DFT results

| Crystal | Space group | Functional | CBM effective mass [m0] |
|---|---|---|---|
| AlIn3S2Se4 | P1 | r2SCAN | 0.21 |